First-principles data

amorphous Ga-Zn oxide (Ga:Zn = 5:1), Ga atom (bonded to 4 O; to 5 O without the defect; 3.78 Å from the defect) at an O vacancy holding one H (charge -1; as H on metal; the missing O was bonded to 3 Ga and 1 Zn; nearest metals Ga at 1.6 Å, Ga at 1.7 Å, Ga at 2.3 Å, Zn at 2.6 Å and Ga at 3.4 Å) / HSE06 on r²SCAN geometries (remark: such values missed their lab check; a learned potential made the glass; metals trap two of the electrons) / ⁷¹Ga quadrupole coupling constant (C_Q): -21.6 MHz
amorphous indium gallium oxide with an atomic In:Ga ratio of 1:5, Ga atom (bonded to 5 O; 2.49 Å from the defect) at an O vacancy with two H 4.2 and 7.2 Å away (charge +2; as one H on metal and a hydroxyl; the missing O was bonded to 3 Ga; the metals nearest to the vacant site are Ga at 1.9 Å, Ga at 2.2 Å, Ga at 2.3 Å, Ga at 3.0 Å and Ga at 3.0 Å) / LAK on r²SCAN geometries (remark: such values missed their lab check; a learned potential made the glass) / ⁷¹Ga quadrupole coupling constant (C_Q): -34.6 MHz